DFT results

Q: What does scalar-relativistic PBE0 give for an isolated O⁰–O⁰ atom pair (lowest electronic state found, head-on collision, by centre-of-mass energy) (remark: not checked against measurements; the basis may hold a barely bound electron too tightly)?
A: The distance of closest approach (at 30 eV) is 0.722 Å.

Q: What does scalar-relativistic ωB97M-V give for an isolated pair of neutral Cd and Sb atoms (lowest electronic state found, head-on collision, by centre-of-mass energy) (remark: not checked against measurements)?
A: The distance of closest approach (at 1 eV) is 2.293 Å, the distance of closest approach (at 3 eV) is 2.060 Å, the distance of closest approach (at 10 eV) is 1.786 Å, the distance of closest approach (at 30 eV) is 1.521 Å, the distance of closest approach (at 100 eV) is 1.237 Å and the distance of closest approach (at 300 eV) is 0.988 Å.